Computed values

decomposition of adsorbed CH2C to adsorbed CH2 and adsorbed atomic carbon on the Mo(110) surface by harmonic transition-state theory on RPBE//rev-vdW-DF2 → log10 of the forward rate constant in s⁻¹ (200 °C) 0.7, log10 of the forward rate constant in s⁻¹ (300 °C) 2.9, log10 of the forward rate constant in s⁻¹ (400 °C) 4.4, log10 of the backward rate constant in s⁻¹ (300 °C, per site at unit coverages) 1.3
reaction Ru(C6H6)(chd)* → Ru(C6H6)* + chd* on Ru(0001) precovered with 1.3 chd per nm², 1.59 nm² cell, chd: 1,3-cyclohexadiene by harmonic transition-state theory on rev-vdW-DF2 (remark: this method missed its lab check on clean surfaces' barriers; the search may have missed a lower arrangement of the layer; only an estimate, as no saddle converged; may be too fast, as any rise to the separated fragments isn't counted) → log10 of the forward rate constant in s⁻¹ (200 °C) -22.1, log10 of the forward rate constant in s⁻¹ (300 °C) -15.8, log10 of the forward rate constant in s⁻¹ (400 °C) -11.3, log10 of the reaction probability per collision from the gas (300 °C, if the layer doesn't block it) -22.6
decomposition of adsorbed HCOOH to adsorbed HCO and adsorbed OH on Rh(111) with 6.0 preadsorbed Cl atoms per nm², surface cell area 1.01 nm² by harmonic transition-state theory on RPBE//rev-vdW-DF2 (remark: the barrier may be too high, as the path starts above the reactants' lowest state; the reactant is unbound in this method, so this means little) → log10 of the forward rate constant in s⁻¹ (200 °C) -2.2, log10 of the forward rate constant in s⁻¹ (300 °C) 0.3, log10 of the forward rate constant in s⁻¹ (400 °C) 2.1